Calculations on amorphous Si19Ge14.3O66.7 with r2SCAN (remark: a learned potential made the glass) yield a static dielectric constant of 4.469.